{"formula": "half-Heusler MgNiBi", "sg": "F4̄3m, No. 216", "case": "at 2 GPa", "xc": "DFT (r2SCAN)", "calculated band gap E_g [eV]": 0.00}